Relaxed structures from a DFT study of a Si dangling bond (backed by two Si and one Ge, a model of the Pb1 centre) near the interface of SiO2 on Si0.5Ge0.5(001) strained to Si

They can include metastable forms and reference structures, such as a clean host or a free molecule. Learned potentials proposed many of the starting structures, and made any amorphous part.

A reaction's end (Ge44H8NO69Si89, net moment 1 μB), relaxed in r2SCAN:
211
Lattice="10.8886 0 0 0 10.8886 0 0.5626 0.159 30.5215" pbc="T T T"
O 2.865 8.155 0.128
O 8.381 2.662 0.248
Si 4.398 4.148 0.638
Si 1.692 7.083 0.591
Si 3.936 9.314 0.628
Si 1.322 1.237 0.713
Si 9.138 9.099 0.75
Si 7.285 1.54 0.768
Si 9.447 3.778 0.843
Si 7.501 7.346 0.763
Si 2.798 5.393 1.872
Ge 5.62 8.225 1.946
Si 8.313 5.491 1.996
Ge 0.139 8.229 1.965
Si 2.814 10.872 2.004
Ge 5.722 2.798 2.051
Si 8.279 10.817 2.12
Ge 0.106 2.629 2.178
Ge 4.204 6.761 3.312
Ge 4.219 1.383 3.361
Si 1.535 4.078 3.398
Ge 9.713 6.787 3.43
Si 1.492 9.548 3.432
Si 7.024 4.157 3.476
Si 6.88 9.549 3.487
Ge 9.62 1.261 3.565
Si 2.876 8.172 4.747
Si 2.89 2.761 4.79
Ge 5.559 5.428 4.834
Si 8.306 8.189 4.795
Si 8.322 2.763 4.86
Ge 0.172 5.389 4.854
Ge 0.149 10.802 4.931
Ge 5.532 10.892 4.874
Ge 1.556 1.375 6.227
Si 4.195 4.078 6.237
Ge 1.57 6.809 6.218
Ge 6.978 6.819 6.225
Si 4.155 9.504 6.223
Ge 6.965 1.389 6.251
Si 9.667 4.061 6.264
Si 9.611 9.479 6.273
Si 2.869 5.411 7.638
Si 8.302 5.403 7.619
Ge 0.149 8.166 7.641
Ge 5.578 8.209 7.634
Si 2.844 10.846 7.632
Si 8.289 10.857 7.64
Ge 0.164 2.733 7.664
Ge 5.587 2.772 7.658
Ge 4.186 1.353 9.022
Ge 9.644 6.767 9.036
Si 1.514 9.521 9.047
Ge 9.633 1.341 9.065
Si 1.555 4.069 9.052
Si 6.991 4.092 9.059
Ge 4.2 6.8 9.058
Si 6.952 9.544 9.053
Ge 11.034 5.368 10.439
Si 2.857 8.205 10.445
Si 8.298 8.176 10.4
Ge 5.562 10.882 10.447
Si 2.894 2.744 10.45
Si 8.31 2.752 10.466
Ge 5.608 5.412 10.468
Ge 11.023 10.829 10.476
Ge 1.567 1.344 11.846
Ge 1.548 6.755 11.825
Si 9.594 9.479 11.831
Si 4.164 9.57 11.844
Ge 6.935 1.393 11.876
Si 4.234 4.065 11.868
Si 9.658 4.067 11.875
Ge 7.004 6.815 11.868
Ge 11.08 2.737 13.241
Si 2.921 5.409 13.239
Ge 10.952 8.077 13.182
Ge 5.586 8.261 13.198
Si 8.238 10.812 13.199
Si 8.331 5.406 13.274
Si 2.86 10.868 13.31
Ge 5.58 2.79 13.37
Ge 9.633 1.273 14.528
Si 1.448 9.402 14.511
Si 1.614 4.063 14.633
Ge 4.248 6.869 14.619
Si 6.912 9.552 14.683
Ge 4.178 1.386 14.801
Si 7.02 4.163 14.753
Ge 9.619 6.766 14.759
Si 10.928 10.656 15.821
Si 8.36 2.673 15.995
Si 2.781 8.181 15.973
Ge 11.145 5.379 16.063
Ge 5.793 5.719 16.102
Si 8.258 8.241 16.081
Si 3.059 2.993 16.181
Ge 5.605 10.892 16.191
O 1.194 0.673 16.583
Si 10.225 3.484 17.137
Si 4.219 4.613 17.344
Si 7.308 1.164 17.433
Si 1.824 6.573 17.388
Si 3.942 9.625 17.372
Si 9.422 9.763 17.354
Si 0.911 1.84 17.642
O 2.361 2.562 17.679
Ge 6.873 7.225 17.735
O 3.047 5.621 17.937
O 8.419 10.945 17.94
H 3.056 10.565 18.11
O 5 3.969 18.632
O 1.056 7.141 18.722
O 10.018 9.009 18.703
O 6.859 2.041 18.753
Si 5.3 8.571 18.888
O 0.392 1.189 19.04
N 10.135 3.892 18.997
H 10.035 4.905 19.153
Si 6.317 3.433 19.374
O 7.544 4.529 19.394
Si 10.619 7.704 19.438
H 9.346 3.451 19.467
H 10.976 3.614 19.505
O 9.511 6.48 19.461
Si 7.89 6.13 19.644
O 5.94 9.851 19.725
O 4.756 7.538 20.062
Si 11.014 1.178 20.63
O 5.891 3.157 20.894
O 11.039 8.117 20.944
O 9.42 1.173 20.991
O 0.756 2.576 21.144
O 7.694 6.37 21.249
Si 5.673 10.417 21.22
O 4.704 0.817 21.283
O 0.78 10.729 21.257
O 3.315 2.989 21.53
Si 4.56 7.693 21.667
Si 4.777 2.365 21.75
O 7.094 10.891 21.806
O 1.606 4.955 21.895
Si 10.973 9.411 21.913
O 3.033 7.283 22.018
Si 8.638 0.266 22.114
Si 1.84 3.342 22.081
O 4.948 9.224 22.061
O 9.404 9.73 22.168
O 5.502 6.697 22.517
Si 7.002 6.142 22.709
Si 2.339 6.067 22.831
O 7.011 4.578 23.151
O 5.269 2.53 23.282
O 0.829 9.128 23.304
O 8.746 1.008 23.533
O 1.546 2.804 23.568
O 3.481 5.231 23.613
O 1.333 6.653 23.942
O 7.71 6.994 23.885
Si 6.242 3.52 24.125
H 1.966 3.211 24.335
Si 0.681 8.03 24.483
O 10.027 7.739 24.76
Si 8.119 1.222 25.006
O 7.248 2.589 24.975
O 5.358 4.38 25.17
Si 3.93 5.123 25.158
Si 8.59 7.226 25.228
O 7.215 10.812 25.408
O 2.762 4.203 25.811
O 4.046 6.587 25.816
O 1.378 8.569 25.813
O 9.362 1.433 26.012
O 8.723 5.815 26.026
O 7.979 8.383 26.188
O 5.459 8.836 26.188
H 2.811 10.587 26.335
Si 6.897 9.57 26.419
O 0.788 2.683 26.659
Si 4.569 7.672 26.908
Si 2.155 9.427 26.947
Si 10.185 2.231 27.148
Si 2.06 3.564 27.125
O 9.382 3.607 27.476
Si 8.991 5.187 27.501
O 3.285 8.415 27.561
O 3.151 2.62 27.841
O 5.309 4.168 27.917
O 6.927 10.191 27.916
O 5.448 6.844 27.995
O 1.651 4.78 28.091
O 1.103 9.947 28.059
O 10.214 6.034 28.177
O 5.409 1.465 28.251
O 7.628 5.349 28.346
O 10.372 1.183 28.371
Si 4.599 2.834 28.529
Si 6.042 5.458 28.601
Si 6.175 0.241 29.004
Si 0.602 5.538 29.06
Si 11.033 10.76 29.084
O 9.918 9.747 29.688
O 1.418 6.732 29.778
O 5.109 10.216 29.814
H 7.759 7.28 29.852
O 7.264 0.919 29.974
O 4.448 3.139 30.11
O 10.915 4.47 30.113
H 2.453 2.295 30.232
O 5.754 5.401 30.199
O 0.97 0.329 30.386

A reaction's end (Ge44H8NO69Si89, net moment 1 μB), relaxed in r2SCAN:
211
Lattice="10.8886 0 0 0 10.8886 0 0.5626 0.159 30.5215" pbc="T T T"
O 2.854 8.175 0.12
O 8.373 2.683 0.244
Si 4.397 4.151 0.641
Si 1.68 7.102 0.573
Si 3.931 9.335 0.607
Si 1.316 1.268 0.705
Si 7.496 7.37 0.747
Si 9.14 9.119 0.737
Si 7.282 1.557 0.762
Si 9.438 3.802 0.828
Si 2.787 5.408 1.856
Ge 5.614 8.247 1.929
Si 2.812 0.01 1.988
Si 8.305 5.516 1.984
Ge 0.136 8.248 1.958
Ge 5.724 2.813 2.055
Si 8.279 10.836 2.111
Ge 0.097 2.656 2.169
Ge 4.195 6.783 3.29
Ge 4.212 1.406 3.354
Si 1.523 4.104 3.39
Ge 9.704 6.811 3.42
Si 1.487 9.577 3.417
Si 7.019 4.184 3.468
Si 6.871 9.572 3.473
Ge 9.614 1.286 3.552
Si 2.87 8.197 4.728
Si 2.88 2.786 4.78
Si 8.316 2.788 4.847
Ge 0.161 5.418 4.845
Ge 5.547 5.458 4.82
Si 8.297 8.213 4.785
Ge 5.525 0.028 4.863
Ge 0.142 10.831 4.918
Ge 1.541 1.405 6.217
Ge 6.954 1.42 6.235
Si 4.185 4.109 6.225
Ge 1.559 6.843 6.2
Ge 6.963 6.848 6.214
Si 4.145 9.532 6.208
Si 9.653 4.09 6.252
Si 9.603 9.509 6.26
Ge 5.576 2.799 7.644
Si 2.858 5.45 7.627
Si 8.287 5.432 7.612
Ge 0.141 8.194 7.63
Ge 5.565 8.238 7.624
Si 2.829 10.874 7.62
Si 8.281 10.894 7.629
Ge 0.151 2.767 7.656
Ge 4.17 1.386 9
Si 1.533 4.115 9.039
Ge 4.188 6.836 9.048
Ge 9.639 6.793 9.018
Si 1.499 9.55 9.042
Si 6.938 9.579 9.036
Ge 9.626 1.374 9.054
Si 6.969 4.123 9.053
Si 2.872 2.776 10.422
Ge 11.022 5.415 10.446
Si 8.291 8.203 10.373
Ge 5.54 10.921 10.432
Si 8.301 2.786 10.458
Ge 5.58 5.447 10.463
Si 2.839 8.228 10.451
Ge 11.011 10.867 10.469
Ge 1.548 1.394 11.831
Ge 6.992 6.854 11.839
Si 9.584 9.502 11.81
Si 4.156 9.603 11.841
Ge 6.91 1.433 11.851
Si 4.186 4.106 11.854
Si 9.654 4.1 11.876
Ge 1.521 6.803 11.858
Ge 10.94 8.147 13.223
Ge 5.579 8.28 13.179
Si 8.204 10.832 13.156
Ge 5.55 2.827 13.328
Ge 11.066 2.759 13.252
Si 2.871 5.42 13.276
Si 8.324 5.465 13.259
Si 2.849 10.928 13.297
Ge 9.597 1.283 14.483
Si 1.438 9.504 14.547
Ge 4.252 6.888 14.592
Si 1.557 4.073 14.701
Si 6.995 4.197 14.696
Si 6.903 9.573 14.661
Ge 4.186 1.424 14.778
Ge 9.605 6.805 14.77
Si 8.325 2.692 15.867
Si 2.81 8.232 15.924
Si 10.903 10.764 15.87
Ge 11.058 5.38 16.105
Ge 5.795 5.746 16.088
Si 8.239 8.28 16.09
Si 3.057 2.981 16.211
Ge 5.62 10.935 16.158
O 1.013 0.956 16.579
Si 4.204 4.655 17.324
Si 1.79 6.653 17.297
Si 3.964 9.66 17.337
Si 7.31 1.253 17.386
Si 9.4 9.811 17.384
O 2.485 2.502 17.727
Si 0.936 1.972 17.832
O 3.023 5.691 17.841
Ge 6.887 7.222 17.751
O 8.399 0.131 17.899
Si 10.626 3.92 17.942
H 3.033 10.608 18.007
H 9.236 3.749 18.372
O 4.958 4.069 18.649
O 1.064 7.354 18.586
O 6.761 2.093 18.671
O 9.923 9.043 18.745
Si 5.276 8.566 18.876
O 0.521 1.114 19.145
N 0.659 4.407 19.307
H 1.666 4.413 19.3
Si 6.268 3.465 19.371
O 7.489 4.54 19.433
O 9.551 6.454 19.361
Si 10.602 7.712 19.386
Si 7.97 6.091 19.627
O 5.924 9.813 19.747
O 4.665 7.526 20.004
H 11.179 4.915 20.091
Si 10.999 1.085 20.705
O 5.823 3.117 20.868
O 11.025 8.024 20.918
O 9.384 0.99 20.957
O 7.792 6.388 21.233
O 4.713 0.76 21.337
Si 5.651 10.342 21.258
O 0.76 10.609 21.297
O 0.667 2.39 21.448
O 3.263 2.895 21.544
Si 4.517 7.618 21.621
Si 4.747 2.32 21.76
Si 10.963 9.289 21.927
O 7.077 10.746 21.88
O 3.014 7.148 22.006
Si 8.636 0.127 22.122
O 1.574 4.82 22.068
O 4.88 9.145 22.052
Si 1.819 3.198 22.219
O 9.394 9.588 22.224
O 5.524 6.631 22.4
Si 7.033 6.125 22.652
Si 2.368 5.962 22.902
O 7.042 4.561 23.1
O 5.271 2.534 23.28
O 0.842 8.983 23.303
O 8.79 0.916 23.518
O 3.573 5.177 23.641
O 1.718 2.684 23.741
O 7.669 6.981 23.876
Si 6.287 3.508 24.087
O 1.429 6.572 24.062
H 2.173 3.162 24.442
Si 0.691 7.934 24.516
O 10.038 7.596 24.748
O 7.313 2.571 24.907
Si 8.166 1.199 24.973
O 5.452 4.36 25.187
Si 4.022 5.098 25.183
Si 8.568 7.187 25.208
O 7.241 10.818 25.423
O 4.126 6.572 25.82
O 2.853 4.197 25.866
O 1.314 8.537 25.861
O 9.408 1.428 25.983
O 8.645 5.785 26.034
O 8.01 8.381 26.162
O 5.487 8.844 26.205
H 2.798 10.546 26.289
Si 6.932 9.569 26.416
O 0.809 2.715 26.674
Si 4.603 7.672 26.911
Si 2.153 9.401 26.94
Si 10.206 2.234 27.128
Si 2.09 3.574 27.147
O 9.376 3.591 27.471
Si 8.976 5.166 27.495
O 3.297 8.396 27.543
O 3.152 2.61 27.886
O 5.301 4.181 27.933
O 6.96 10.185 27.922
O 5.477 6.858 28.019
O 1.679 4.797 28.108
O 10.215 6.022 28.138
O 1.148 9.952 28.086
O 5.435 1.473 28.239
O 10.391 1.183 28.355
O 7.64 5.324 28.39
Si 4.612 2.832 28.537
Si 6.052 5.462 28.616
Si 6.191 0.243 28.989
Si 0.598 5.552 29.039
Si 11.052 10.77 29.076
O 9.931 9.759 29.68
O 1.391 6.76 29.768
H 7.757 7.302 29.838
O 5.111 10.227 29.795
O 7.265 0.921 29.98
O 4.477 3.121 30.125
O 10.907 4.495 30.104
H 2.441 2.334 30.228
O 5.751 5.409 30.214
O 0.962 0.353 30.394

A reaction's end (Ge44H8NO69Si89, net moment 1 μB), relaxed in r2SCAN:
211
Lattice="10.8886 0 0 0 10.8886 0 0.5626 0.159 30.5215" pbc="T T T"
O 2.889 8.139 0.205
O 8.398 2.65 0.323
Si 4.428 4.118 0.701
Si 1.72 7.062 0.658
Si 3.961 9.299 0.696
Si 1.347 1.212 0.768
Si 7.307 1.521 0.837
Si 7.528 7.326 0.827
Si 9.169 9.078 0.813
Si 9.467 3.761 0.915
Si 2.827 5.37 1.933
Ge 0.165 8.207 2.034
Ge 5.646 8.206 2.008
Ge 5.744 2.774 2.123
Si 8.334 5.474 2.069
Si 2.837 10.857 2.073
Ge 0.128 2.602 2.239
Si 8.306 10.797 2.183
Ge 4.241 1.365 3.432
Ge 4.229 6.742 3.372
Si 1.556 4.057 3.457
Si 7.042 4.139 3.544
Ge 9.736 6.77 3.498
Si 1.513 9.533 3.498
Si 6.904 9.531 3.549
Ge 9.642 1.242 3.628
Si 2.9 8.155 4.808
Si 2.91 2.745 4.857
Si 8.344 2.743 4.923
Ge 0.196 5.372 4.916
Ge 5.577 5.415 4.9
Si 8.33 8.172 4.862
Ge 5.557 10.875 4.938
Ge 0.168 10.788 4.998
Ge 1.569 1.365 6.292
Ge 6.985 1.375 6.314
Si 9.686 4.047 6.324
Si 4.215 4.066 6.304
Ge 1.592 6.796 6.279
Ge 6.996 6.806 6.289
Si 4.178 9.489 6.285
Si 9.634 9.466 6.34
Ge 0.181 2.727 7.734
Ge 5.606 2.754 7.722
Si 2.891 5.405 7.709
Si 8.322 5.389 7.683
Ge 0.172 8.15 7.707
Ge 5.6 8.194 7.7
Si 2.861 10.835 7.691
Si 8.312 10.848 7.711
Ge 4.2 1.34 9.079
Ge 9.654 1.333 9.132
Si 1.567 4.068 9.121
Si 7.005 4.079 9.124
Ge 9.67 6.748 9.094
Ge 4.226 6.792 9.127
Si 1.531 9.512 9.111
Si 6.971 9.532 9.119
Si 2.906 2.729 10.51
Si 8.324 2.74 10.537
Ge 5.623 5.4 10.539
Ge 11.054 5.371 10.521
Si 2.877 8.196 10.515
Si 8.324 8.153 10.458
Ge 11.047 10.83 10.542
Ge 5.571 10.875 10.51
Ge 1.582 1.346 11.923
Ge 6.924 1.391 11.936
Si 4.235 4.055 11.933
Si 9.686 4.051 11.947
Ge 1.559 6.774 11.91
Ge 7.029 6.799 11.929
Si 9.618 9.469 11.88
Si 4.19 9.56 11.922
Si 8.231 10.792 13.226
Ge 11.089 2.715 13.335
Si 2.92 5.4 13.316
Si 8.365 5.401 13.346
Ge 10.991 8.123 13.279
Ge 5.606 8.228 13.258
Ge 5.566 2.773 13.44
Si 2.889 10.881 13.393
Ge 9.622 1.226 14.558
Si 1.49 9.445 14.639
Si 1.609 4.061 14.73
Ge 4.284 6.833 14.677
Si 6.933 9.526 14.723
Si 7.035 4.125 14.787
Ge 9.673 6.773 14.808
Ge 4.181 1.381 14.914
Si 10.957 10.725 15.938
Si 8.387 2.647 16.02
Si 2.84 8.155 16.036
Si 8.297 8.226 16.117
Ge 11.144 5.391 16.166
Ge 5.828 5.681 16.156
Ge 5.637 10.856 16.244
Si 3.025 2.989 16.314
O 1.047 0.946 16.642
Si 10.035 3.652 17.299
Si 4.27 4.585 17.438
Si 9.464 9.73 17.429
Si 7.339 1.137 17.472
Si 1.87 6.571 17.462
Si 4.026 9.557 17.453
Si 0.761 2.05 17.801
O 2.256 2.703 17.794
Ge 6.983 7.141 17.78
O 3.109 5.628 17.982
O 8.442 10.908 17.973
H 3.103 10.513 18.131
O 5.083 3.987 18.719
O 6.822 1.968 18.776
O 1.16 7.207 18.785
O 10.013 8.926 18.757
Si 5.411 8.498 18.975
O 11.219 1.201 19.11
Si 6.382 3.37 19.452
O 7.654 4.401 19.468
O 9.656 6.355 19.508
Si 10.669 7.637 19.498
Si 8.05 5.993 19.63
O 6.018 9.803 19.794
O 4.881 7.46 20.128
Si 10.969 1.227 20.698
O 5.912 3.046 20.951
O 11.054 8.094 21.01
O 9.387 1.194 21.091
O 7.666 6.399 21.149
O 0.721 2.602 21.233
O 4.695 0.719 21.345
Si 5.717 10.355 21.296
O 0.746 10.754 21.294
O 3.319 2.913 21.572
Si 4.776 2.274 21.801
Si 4.759 7.57 21.756
O 1.686 4.961 21.926
Si 10.975 9.42 21.944
O 7.096 10.913 21.905
Si 1.857 3.337 22.113
H 9.366 4.521 22.124
O 3.2 7.232 22.092
O 5.089 9.124 22.141
Si 8.646 0.25 22.195
O 9.399 9.705 22.201
H 9.982 5.998 22.432
O 5.697 6.569 22.57
N 9.293 5.321 22.748
Si 7.28 6.018 22.732
Si 2.435 6.053 22.87
O 6.981 4.465 23.209
O 5.241 2.438 23.345
O 0.83 9.145 23.343
O 8.799 0.949 23.637
O 1.545 2.859 23.624
H 9.591 4.99 23.662
O 3.522 5.187 23.694
O 1.383 6.666 23.936
O 7.693 6.993 24.005
Si 6.217 3.435 24.179
H 2.022 3.243 24.368
Si 0.718 8.029 24.503
O 10.072 7.692 24.801
O 7.235 2.513 25.04
Si 8.137 1.174 25.087
Si 3.967 5.077 25.231
O 5.355 4.271 25.266
Si 8.624 7.213 25.298
O 7.254 10.755 25.498
O 1.416 8.559 25.84
O 2.766 4.196 25.89
O 4.1 6.536 25.898
O 9.367 1.415 26.109
O 8.796 5.785 26.084
O 8.053 8.35 26.308
O 5.511 8.787 26.279
H 2.848 10.571 26.401
Si 6.947 9.521 26.51
O 0.808 2.655 26.74
Si 4.6 7.634 26.98
Si 2.186 9.402 26.988
Si 10.206 2.208 27.23
Si 2.082 3.538 27.195
O 9.416 3.591 27.571
Si 9.028 5.171 27.568
O 3.307 8.384 27.61
O 3.181 2.597 27.908
O 5.345 4.144 27.997
O 6.961 10.154 28.007
O 5.457 6.822 28.101
O 1.125 9.915 28.104
O 1.675 4.743 28.18
O 5.441 1.441 28.318
O 10.242 6.019 28.26
O 7.658 5.348 28.401
O 10.402 1.16 28.458
Si 4.629 2.81 28.591
Si 6.074 5.437 28.674
Si 6.202 0.217 29.071
Si 0.63 5.517 29.134
Si 11.07 10.728 29.139
O 1.448 6.713 29.849
O 9.955 9.718 29.756
H 7.791 7.255 29.918
O 5.129 10.205 29.889
O 7.285 0.898 30.05
O 4.475 3.108 30.178
O 10.942 4.462 30.202
H 2.471 2.282 30.295
O 5.806 5.363 30.279
O 1.021 0.284 30.442

A reaction's end (Ge44H8NO69Si89, net moment 1 μB), relaxed in r2SCAN:
211
Lattice="10.8886 0 0 0 10.8886 0 0.5626 0.159 30.5215" pbc="T T T"
O 2.881 8.16 0.16
O 8.39 2.673 0.279
Si 1.714 7.086 0.62
Si 1.335 1.219 0.716
Si 4.403 4.124 0.665
Si 3.952 9.32 0.655
Si 7.301 1.545 0.797
Si 7.513 7.342 0.777
Si 9.159 9.085 0.765
Si 9.461 3.774 0.888
Si 2.808 5.384 1.888
Si 8.319 5.493 2.019
Ge 0.153 8.225 1.99
Ge 5.634 8.222 1.959
Si 2.83 10.88 2.026
Ge 5.73 2.789 2.079
Si 8.298 10.812 2.128
Ge 0.119 2.605 2.196
Ge 4.212 6.76 3.317
Ge 4.228 1.385 3.385
Si 1.537 4.073 3.406
Ge 9.72 6.79 3.446
Si 1.498 9.557 3.445
Si 7.024 4.162 3.491
Si 6.89 9.553 3.493
Ge 9.626 1.252 3.58
Si 2.883 8.174 4.748
Si 2.895 2.768 4.802
Ge 5.559 5.436 4.843
Si 8.314 8.196 4.803
Si 8.327 2.763 4.862
Ge 0.177 5.39 4.859
Ge 0.153 10.805 4.947
Ge 5.543 10.894 4.883
Ge 1.551 1.39 6.23
Si 4.196 4.09 6.246
Ge 1.571 6.819 6.216
Ge 6.975 6.833 6.221
Si 4.159 9.51 6.221
Ge 6.967 1.4 6.255
Si 9.665 4.069 6.26
Si 9.614 9.487 6.284
Si 2.87 5.431 7.645
Si 8.298 5.416 7.609
Ge 0.151 8.171 7.644
Ge 5.58 8.218 7.634
Si 2.841 10.858 7.621
Si 8.293 10.874 7.648
Ge 0.16 2.75 7.666
Ge 5.587 2.779 7.66
Ge 4.178 1.362 9.007
Si 1.542 4.093 9.05
Ge 9.64 6.771 9.021
Si 1.512 9.539 9.039
Si 6.947 9.558 9.049
Ge 9.634 1.362 9.065
Si 6.982 4.115 9.051
Ge 4.205 6.82 9.057
Si 2.883 2.751 10.43
Ge 11.022 5.395 10.44
Si 2.858 8.227 10.442
Si 8.299 8.18 10.383
Ge 5.545 10.897 10.438
Si 8.303 2.78 10.456
Ge 5.6 5.433 10.468
Ge 11.028 10.857 10.467
Ge 1.564 1.371 11.845
Ge 6.898 1.432 11.837
Si 4.207 4.081 11.846
Ge 1.526 6.804 11.814
Si 9.598 9.495 11.796
Si 9.659 4.083 11.875
Ge 6.995 6.843 11.858
Si 4.164 9.589 11.859
Si 8.211 10.838 13.114
Ge 11.071 2.741 13.248
Si 2.877 5.424 13.21
Ge 10.976 8.151 13.192
Ge 5.576 8.264 13.208
Ge 5.534 2.792 13.346
Si 8.332 5.444 13.262
Si 2.862 10.911 13.328
Ge 9.605 1.244 14.457
Si 1.586 4.094 14.636
Ge 4.211 6.855 14.581
Si 1.461 9.472 14.571
Si 6.907 9.616 14.629
Si 6.993 4.152 14.676
Ge 9.648 6.816 14.714
Ge 4.154 1.419 14.844
Si 8.365 2.67 15.873
Si 10.923 10.751 15.865
Ge 5.758 5.681 16.035
Si 2.803 8.181 15.978
Si 8.291 8.321 15.985
Ge 11.113 5.408 16.052
Si 2.998 3.03 16.237
Ge 5.621 10.924 16.195
O 1.041 0.945 16.575
Si 10.018 3.644 17.181
Si 7.33 1.248 17.399
Si 4.214 4.628 17.386
Si 1.794 6.594 17.383
Si 4.05 9.553 17.381
Si 9.421 9.801 17.375
Ge 6.95 7.167 17.509
Si 0.753 2.05 17.729
O 2.242 2.713 17.718
O 8.411 0.11 17.911
O 3.044 5.669 17.917
H 3.138 10.474 18.127
H 9.451 4.081 18.461
O 6.898 2.182 18.671
O 4.989 4.026 18.691
O 1.016 7.19 18.686
O 9.979 9.019 18.711
Si 5.447 8.445 18.882
O 11.22 1.235 19.065
Si 6.338 3.514 19.415
Si 10.568 7.691 19.441
O 7.419 4.717 19.545
O 9.44 6.53 19.489
O 6.054 9.738 19.724
O 4.85 7.426 20.027
Si 8.615 5.449 20.394
Si 11.022 1.146 20.658
O 5.96 3.07 20.912
N 9.667 4.279 20.955
O 11.032 8.064 20.95
O 9.438 1.135 21.074
Si 5.74 10.31 21.214
O 0.773 10.645 21.201
O 4.777 0.717 21.26
O 0.873 2.414 21.29
H 9.348 3.396 21.316
H 10.573 4.535 21.312
O 3.421 2.907 21.591
O 7.961 6.328 21.602
Si 4.634 7.574 21.631
Si 4.872 2.254 21.769
Si 10.993 9.355 21.917
O 7.132 10.797 21.852
O 1.672 4.829 21.967
O 3.1 7.163 21.973
O 4.995 9.113 22.028
Si 8.667 0.206 22.176
Si 1.949 3.216 22.165
O 9.44 9.681 22.247
O 5.569 6.591 22.494
Si 2.401 5.99 22.841
Si 7.044 6.087 22.9
O 5.385 2.381 23.302
O 7.024 4.515 23.323
O 0.863 9.068 23.307
O 8.751 0.976 23.587
O 1.71 2.713 23.676
O 3.552 5.196 23.655
O 1.383 6.602 23.93
Si 6.254 3.4 24.216
O 7.55 6.975 24.154
H 2.054 3.214 24.424
Si 0.685 7.957 24.468
O 10.022 7.639 24.711
Si 8.163 1.163 25.073
O 7.262 2.505 25.103
Si 3.958 5.069 25.203
O 5.301 4.191 25.255
Si 8.621 7.186 25.342
O 7.301 10.73 25.478
O 4.161 6.528 25.848
O 1.341 8.475 25.837
O 2.722 4.246 25.86
O 9.418 1.391 26.064
O 8.792 5.763 26.108
O 5.559 8.777 26.246
H 2.788 10.51 26.27
O 8.114 8.352 26.358
Si 6.988 9.514 26.509
O 0.81 2.672 26.721
Si 4.632 7.632 26.938
Si 2.159 9.357 26.923
Si 10.219 2.196 27.206
Si 2.079 3.557 27.172
O 3.319 8.374 27.533
O 9.406 3.558 27.571
Si 9.03 5.14 27.581
O 3.197 2.609 27.84
O 5.351 4.161 27.967
O 6.97 10.167 27.992
O 5.479 6.831 28.072
O 1.144 9.899 28.067
O 1.697 4.746 28.182
O 10.247 5.998 28.249
O 5.446 1.456 28.273
O 10.422 1.145 28.425
O 7.667 5.325 28.423
Si 4.632 2.823 28.548
Si 6.08 5.444 28.66
Si 6.198 0.237 29.039
Si 0.641 5.522 29.121
Si 11.084 10.708 29.1
O 9.958 9.705 29.704
O 1.445 6.741 29.809
O 5.116 10.229 29.847
H 7.774 7.281 29.867
O 7.278 0.922 30.014
O 4.456 3.119 30.133
H 2.436 2.284 30.223
O 10.966 4.472 30.196
O 5.783 5.38 30.257
O 1.026 0.262 30.41
